DFT results

AuSn3P2 [No. 139] was studied in DFT-r2SCAN, where its Au 5d partial density of states at the Fermi level per eV per Au atom equals 0.072, its Sn 5s partial density of states at the Fermi level per eV per Sn atom equals 0.12, its Sn 5p partial density of states at the Fermi level per eV per Sn atom equals 0.31 and its P 3p partial density of states at the Fermi level per eV per P atom equals 0.39.

Within r²SCAN+U, K3Sr2MoO6 [No. 12] is found to have an average Bader charge of K of 0.81 e, an average Bader charge of Sr of 1.56 e, an average Bader charge of Mo of 2.58 e and an average Bader charge of O of -1.36 e.

The 99Ru Mössbauer spectrum of K3RuCl6 [P21/c] was studied in r²SCAN+rVV10, where its δIS (Ru, rel. to Ru metal) equals -0.66 mm/s, its nuclear quadrupole coupling constant of ruthenium equals 1.40 mm/s, its principal component of the electric field gradient at the ruthenium site equals 18.0 ×10²¹ V/m² and its asymmetry parameter of the electric field gradient at Ru equals 0.24.

Zr3Ti4As4 [No. 71] was studied in DFT-r2SCAN, where its bare conduction-electron plasma energy Ep equals 2.78 eV, its smallest principal value of unscreened ħω_p equals 2.64 eV, its energy of the lowest-lying plasmon equals 18.82 eV, its solar absorptance of an opaque sample equals 47 %, its visible transmittance T_vis at a film thickness of 10 nm equals 26 % and its hyperbolic bandwidth equals 0.00 eV.

BiNiO4 [No. 109] was studied in r²SCAN+U shifted to the HSE06 gap, where its ordinary-ray index of refraction at a wavelength of 589 nm equals 2.83 and its index of refraction along c at a wavelength of 589 nm equals 4.31.

V2NiRh [P4/mmm] was studied in DFT-r2SCAN, where its number of 3d electrons per vanadium atom in filled states equals 3.9, its occupied V 3d band center relative to the Fermi level equals -1.88 eV, its number of 3d electrons per nickel atom in filled states equals 8.8, its occupied Ni 3d band center relative to the Fermi level equals -2.25 eV, its number of 4d electrons per rhodium atom in filled states equals 8.3 and its occupied Rh 4d band center relative to the Fermi level equals -3.49 eV.

Within DFT-r2SCAN, Zr6AuSn [No. 200] (remark: metallic, and in good metals electrons carry most of the heat) is found to have an electronic contribution to the thermal conductivity at 300 K (Wiedemann–Franz law) of 19 W/(m·K), a bulk-to-shear modulus ratio of 1.78, a longitudinal sound velocity vL of 4.90 km s⁻¹, a transverse acoustic velocity of 2.78 km s⁻¹, a Debye sound velocity vD of 3.09 km s⁻¹, a ΘD of 330 K and a minimum lattice thermal conductivity of 0.75 W/(m·K).

Within r²SCAN+rVV10, AgCrP2S6 [No. 13] is found to have a bulk modulus B0 of 32 GPa.

LiCaTa2O6F [No. 74] was studied in DFT-r2SCAN, where its number of 5d electrons per tantalum atom in filled states equals 2.3, its centroid of the occupied Ta 5d PDOS (E_VBM = 0) equals -3.69 eV, its number of 2p electrons per oxygen atom in filled states equals 5.0, its centroid of the occupied O 2p PDOS (E_VBM = 0) equals -2.21 eV, its number of 2p electrons per fluorine atom in filled states equals 5.8 and its centroid of the occupied F 2p PDOS (E_VBM = 0) equals -3.28 eV.

MgCoMn3O8 [No. 12] was studied in r²SCAN+U, where its VB effective density of states at 300 K equals 2.3e+19 cm⁻³, its splitting between the top valence band and the next same-spin band equals 1.40 eV and its energy separation between the spin-up and spin-down valence-band maxima equals 0.55 eV.

Within DFT-HSE06, RbKPaO4 [No. 107] is found to have a largest sphere-integrated O moment magnitude of 0.33 μ_B and a largest sphere-integrated Pa moment magnitude of 0.13 μ_B.

HfZrGe2Sb2 [No. 99] was studied in DFT-r2SCAN, where its density of electronic states at εF equals 0.32 per eV per atom.

Within DFT-r2SCAN, Ba3Zn3Al [No. 12] is found to have a Ba 5d partial density of states at the Fermi level per eV per Ba atom of 0.95, a Zn 3d partial density of states at the Fermi level per eV per Zn atom of 0.008 and an Al 3p partial density of states at the Fermi level per eV per Al atom of 0.97.

Within r²SCAN+rVV10, CsCd2InBr8 [No. 2] is found to have a principal component of the electric field gradient at the indium site of 8.59 ×10²¹ V/m², an asymmetry parameter of the electric field gradient at In of 0.52, a magnitude of CQ(In) of 160 MHz and a highest ν_NQR(In) of 26.1 MHz.

Within DFT-r2SCAN, GdIrBN [No. 129] is found to have an average Bader charge of Gd of 1.86 e, an average Bader charge of Ir of -0.70 e, an average Bader charge of B of 0.85 e and an average Bader charge of N of -2.02 e.

Within DFT-r2SCAN, Rb3V5O14 [No. 157] is found to have an average Bader charge of Rb of 0.90 e, an average Bader charge of V of 2.29 e and an average Bader charge of O of -1.01 e.

Within DFT-r2SCAN, Y5Ag4Al [No. 123] is found to have a bulk modulus B0 of 71 GPa.

Within r²SCAN+U+rVV10, Cs2MnSnBr6 [No. 225] is found to have a principal component of the electric field gradient at the cesium site of 0.00 ×10²¹ V/m², a principal component of the electric field gradient at the manganese site of 0.00 ×10²¹ V/m², a principal component of the electric field gradient at the tin site of -0.21 ×10²¹ V/m², an asymmetry parameter of the electric field gradient at Sn of 0.00, a principal component of the electric field gradient at the bromine site of 22.0 ×10²¹ V/m² and an asymmetry parameter of the electric field gradient at Br of 0.00.

Within DFT-r2SCAN, YAu2Al3 [No. 191] is found to have a reflectance at 450 nm of 62 %, a reflectance at 550 nm of 57 %, a reflectance at 633 nm of 60 % and a reflectance at 650 nm of 61 %.

Within DFT-HSE06, MnCO3 [No. 13] is found to have a calculated minimum vertical gap between the valence and conduction bands of 5.37 eV.

Within r²SCAN+rVV10, LaYbSe3 [No. 63] is found to have a magnitude of the Yb spin magnetic moment with spin-orbit coupling of 0.57 μ_B.

Within DFT-r2SCAN, Pd15Sn4Te [No. 123] is found to have a density of electronic states at εF of 0.25 per eV per atom.

CaPtBr5 [No. 15] was studied in r²SCAN+rVV10, where its interband imaginary permittivity ε″ at 3 eV equals 3.2 and its interband imaginary permittivity ε″ at 5 eV equals 2.9.

Within DFT-r2SCAN, KAgBe2F6 [C2/c] is found to have a mean atomic volume of 13 A^3/atom.

Within DFT-r2SCAN, SbAs3 [No. 59] is found to have a DOS(EF) (with SOC) of 0.07 per eV per atom.

Within DFT-r2SCAN, Sc2Zn5In [No. 63] is found to have a σ_abs/V for a small spherical nanoparticle in water at λ = 400–700 nm of 18 μm²/μm³ and a σ_abs/V for a small spherical nanoparticle in water at λ = 700–1350 nm of 5.0 μm²/μm³.

Within DFT-r2SCAN, LaRhIrSb2 [P4/nmm] is found to have a principal component of the electric field gradient at the lanthanum site of 2.40 ×10²¹ V/m², an asymmetry parameter of the electric field gradient at La of 0.00, a magnitude of CQ(La) of 12.0 MHz, a highest ν_NQR(La) of 2.56 MHz, a principal component of the electric field gradient at the rhodium site of -4.75 ×10²¹ V/m² and an asymmetry parameter of the electric field gradient at Rh of 0.00.

Within r²SCAN+rVV10, KAlGeSe3 [No. 11] is found to have a calculated bandgap energy of 0.9 eV.

T-50 B was studied in DFT-r2SCAN, where its product of resistivity and electron mean free path along the least favourable axis equals 25.8 ×10⁻¹⁶ Ω m².

CsK2LiH4 [Cmcm] was studied in DFT-r2SCAN, where its mean Cs Bader volume equals 41.3 Å³, its mean K Bader volume equals 23.5 Å³, its mean Li Bader volume equals 4.3 Å³ and its mean H Bader volume equals 20.1 Å³.

Within r²SCAN+rVV10, HfTiS4 [No. 10] is found to have an electron effective mass m* (in-plane) of 0.59 m_0, a density-of-states mass of conduction electrons of 1.5 m_0, an effective DOS Nc (T = 300 K) of 4.7e+19 cm⁻³, an energy offset of the second conduction band from the first of 0.09 eV, an effective mass of a hole (m*h) of 0.65 m_0 and an intralayer hole effective mass of 2.0 m_0.

Within DFT-r2SCAN, Ba3Sc2MoO9 [No. 164] is found to have a mean Ba Bader volume of 21.8 Å³, a mean Sc Bader volume of 8.3 Å³, a mean Mo Bader volume of 8.3 Å³ and a mean O Bader volume of 13.2 Å³.